DFT results

1. magnesium cadmium zinc selenide (Mg<sub>3</sub>CdZn<sub>2</sub>Se<sub>6</sub>) in No. 156: r²SCAN a 4.155 Å, unit-cell edge length c 20.44 Å
2. K2Au2GeSe4 in Fddd: PBE a 6.512 Å, b-axis lattice constant 13.98 Å, unit-cell edge length c 23.54 Å, crystal density 5.334 g/cm³, average nearest-neighbor distance 2.659 Å, shortest interatomic distance 2.417 Å
3. TiWCN in No. 156: PBE a 2.917 Å, unit-cell edge length c 5.612 Å
4. Ga<sub>2</sub>NP in No. 115: LDA a 3.492 Å, unit-cell edge length c 4.918 Å